r²SCAN run on ThGeSiN4 [I-4, #82] finished: volume = 13.4 Å³ per atom
r²SCAN run on Rh2In9 [P21/c] finished: mean ε2 of the transitions between bands from 800 to 2500 nm = 55.0, mean absorption of a small sphere in water from 700 to 1350 nm = 3.2 μm² per μm³, mean absorption of a small sphere in water from 400 to 700 nm = 10.4 μm² per μm³